Compound, Space group, Case, Method, Magnetic moment per atom [μ_B/atom]
ilmenite TiFeO3, R-3, +2% biaxial strain parallel to (0001), vdW-DF-C09, 0.80